Calculated properties

r2SCAN meta-GGA predicts that an extra Au atom in amorphous W36Si14N50 (relaxed from the largest voids, mean over sites) (remark: a learned potential made the glass) has a Bader charge of Au (at the easiest hop's saddle) of -0.25 e, a Bader volume of Au (at the easiest hop's saddle) of 22.2 Å³, a magnetic moment of Au (at the easiest hop's saddle) of 0 μB and a distance from Au to its nearest atom (at the easiest hop's saddle) of 2.26 Å.
r2SCAN meta-GGA gives vacancy-mediated migration of Au in TiRu in Pm-3m (replacing titanium, with a titanium-site vacancy as its partner) a Bader charge of Au (at the transition state) of -0.79 e, a magnetic moment of Au (at the transition state) of 0 μB, a relaxation volume (at the transition state) of 1.9 Å³, a shortest Au-Ru distance (at the transition state) of 2.73 Å and a shortest Au-Ti distance (at the transition state) of 2.94 Å.
r2SCAN meta-GGA gives vacancy-mediated migration of Au in Ta2C in P-3m1 (replacing tantalum, with a tantalum-site vacancy as its partner) a Bader charge of Au (at the transition state) of -1.01 e, a magnetic moment of Au (at the transition state) of 0 μB, a relaxation volume (at the transition state) of -2.6 Å³, a shortest Au-C distance (at the transition state) of 2.46 Å and a shortest Au-Ta distance (at the transition state) of 2.84 Å.
r2SCAN meta-GGA predicts that Au hopping between interstitial positions in IrSi in Pnma (short axis b, intermediate axis a, long axis c) has a Bader charge of Au (at the transition state) of -1.37 e, a magnetic moment of Au (at the transition state) of 0 μB, a relaxation volume (at the transition state) of 24.0 Å³, a shortest Au-Si distance (at the transition state) of 2.30 Å and a shortest Au-Ir distance (at the transition state) of 2.62 Å.